Task: estimate the PBEsol result for tetragonal Mn3 Ni2 (#123) (remark: doubtful; without LO-TO splitting).
Answer: top optical phonon 270 cm⁻¹

Task: estimate the PBEsol result for MgSc4Ag5 (P4/mmm) (remark: without LO-TO splitting).
Answer: top optical phonon 233 cm⁻¹